Calculations on Sc3In2Al3N8 (space group C2/m) (C2/m order with 33% unlike pairs) with HSEsol yield a calculated energy band gap of 2.33 eV.